{"formula": "In2MgSe4", "sg": "P2_1/m", "xc": "r²SCAN+rVV10", "volume [Å³/atom]": 27.4}
{"formula": "Mo3BaSe3", "sg": "P6_3/m", "xc": "r²SCAN+rVV10", "volume [Å³/atom]": 22.2}
{"formula": "ThHg", "sg": "Pm-3m", "xc": "r²SCAN+rVV10", "volume [Å³/atom]": 27.5}
{"formula": "Mo2TiScC4", "sg": "R-3m", "xc": "DFT-r2SCAN", "volume [Å³/atom]": 10.6}
{"formula": "Mg2RhIr", "sg": "Imm2", "xc": "DFT-PBE", "volume [Å³/atom]": 15.6}
{"formula": "V2HO", "sg": "R-3m", "case": "no spin", "xc": "DFT-r2SCAN", "volume [Å³/atom]": 8.0}
{"formula": "Os3NiLi2Si2", "sg": "P-4m2", "xc": "DFT-r2SCAN", "volume [Å³/atom]": 11.7}
{"formula": "In3CuI4", "sg": "I-43m", "xc": "r²SCAN+rVV10", "volume [Å³/atom]": 34.1}
{"formula": "Al3Pd5MgSi", "sg": "R3m", "xc": "DFT-r2SCAN", "volume [Å³/atom]": 14.3}
{"formula": "OsAcN2", "sg": "P4/mmm", "xc": "DFT-r2SCAN", "volume [Å³/atom]": 15.3}
{"formula": "MnRbTe2", "sg": "I-4m2", "xc": "DFT-r2SCAN", "volume [Å³/atom]": 35.5}
{"formula": "BiTlSe2", "sg": "R-3m", "xc": "r²SCAN+rVV10", "volume [Å³/atom]": 29.5}